Crystal & Symmetry & Case & Functional & Calculated E$_{g}$ (direct) [eV] \\
\hline
monoclinic C$_{6}$H$_{14}$N$_{4}$O$_{6}$ & P2$_{1}$/c, no. 14 & (100)-plane biaxial strain: +3% & r2SCANh & 4.461 \\